DFT results

Within phonons at Γ and the response to a field (r2SCAN), KSbS2 (C2/c) (temperature: 300, bands: hse06, carriers: holes, doping: 19) is found to have a static dielectric constant ε_s (AMSET input) of 16.1 and an effective polar phonon energy of 27 meV.
Within phonons at Γ and the response to a field (r2SCAN+rVV10), NbCl4 (C2/m) is found to have a static dielectric constant ε_s (AMSET input) of 7.2 and an effective polar phonon energy of 30 meV.
Within phonons at Γ and the response to a field (r2SCAN), sulvanite-type Cu3NbSe4 is found to have a static dielectric constant ε_s (AMSET input) of 7.2 and an effective polar phonon energy of 32 meV.
Within phonons at Γ and the response to a field (r2SCAN), β-TeO3 (temperature: 300, bands: hse06, carriers: holes, doping: 19) is found to have a static dielectric constant ε_s (AMSET input) of 12.7 and an effective polar phonon energy of 62 meV.
LiSbTe2 (R-3m) (temperature: 600, carriers: holes, doping: 19) was studied in phonons at Γ and the response to a field (r2SCAN+rVV10), where its static dielectric constant ε_s (AMSET input) equals 255.7 and its effective polar phonon energy equals 24 meV.
tetragonal KN3 (I4/mcm) (temperature: 300, bands: hse06, carriers: holes, doping: 19) was studied in phonons at Γ and the response to a field (r2SCAN), where its static dielectric constant ε_s (AMSET input) equals 5.2 and its effective polar phonon energy equals 27 meV.
BaCdTe2 (I4/mcm) (temperature: 300, carriers: electrons, doping: 19) was studied in phonons at Γ and the response to a field (r2SCAN+rVV10), where its static dielectric constant ε_s (AMSET input) equals 14.9 and its effective polar phonon energy equals 17 meV.
rock-salt CaO (temperature: 300, bands: hse06, carriers: holes, doping: 19) was studied in phonons at Γ and the response to a field (r2SCAN), where its static dielectric constant ε_s (AMSET input) equals 14.0 and its effective polar phonon energy equals 70 meV.
Within phonons at Γ and the response to a field (r2SCAN), zinc-blende CdTe (temperature: 300, bands: hse06, carriers: electrons, doping: 19) is found to have a static dielectric constant ε_s (AMSET input) of 10.7 and an effective polar phonon energy of 20 meV.
KTaN2 (I-42d) (temperature: 300, bands: hse06, carriers: holes, doping: 19) was studied in phonons at Γ and the response to a field (r2SCAN), where its static dielectric constant ε_s (AMSET input) equals 11.5 and its effective polar phonon energy equals 47 meV.
Li3CuS2 (P-4m2) (temperature: 300, bands: hse06, carriers: holes, doping: 19) was studied in phonons at Γ and the response to a field (r2SCAN), where its static dielectric constant ε_s (AMSET input) equals 8.7 and its effective polar phonon energy equals 44 meV.
TlScTe2 (R-3m) (temperature: 600, bands: hse06, carriers: electrons, doping: 19) was studied in phonons at Γ and the response to a field (r2SCAN+rVV10), where its static dielectric constant ε_s (AMSET input) equals 24.7 and its effective polar phonon energy equals 18 meV.
alpha-PdCl2 (Pnnm) was studied in phonons at Γ and the response to a field (r2SCAN+rVV10), where its static dielectric constant ε_s (AMSET input) equals 5.7 and its effective polar phonon energy equals 21 meV.
Be2GeO4 (I-42d) (temperature: 300, bands: hse06, carriers: electrons, doping: 19) was studied in phonons at Γ and the response to a field (r2SCAN), where its static dielectric constant ε_s (AMSET input) equals 8.0 and its effective polar phonon energy equals 79 meV.